First-principles data

When a (0001) slab of ZrP2O6F2 (P-3m1, no. 164) is calculated with DFT (r2SCAN), the E_vac − E_VBM is 8.30 eV.
When BaCu2Te2 (Pnma, no. 62) is calculated with r2SCAN+rVV10, the theoretical density is 6.81 g/cm^3, the energy above the convex hull of competing phases is 16 meV per atom and the crystal binding energy relative to isolated atoms is 3.97 eV per atom.
When cubic BaSnO3 (Pm-3m, no. 221) is calculated with DFT (r2SCAN), the interband spacing to the next-higher band at the electron band edge is 3.98 eV, the minimum splitting between the top two valence bands near the VBM is 0.00 eV, the effective hole mass mh* along the direction of smallest mass is 1.94 m₀, the effective hole mass mh* along the direction of largest mass is 1.94 m₀, the magnitude of the exchange splitting of the valence band edge is 0.00 eV and the energy separation between the highest and second-highest valence bands at the VBM k-point is 0.00 eV.
When a (10-11) slab of La5Si3 (P6_3/mcm, no. 193) is calculated with DFT (LDA) (remark: perhaps lowered by a distortion), the surface formation energy is 0.93 J m-2.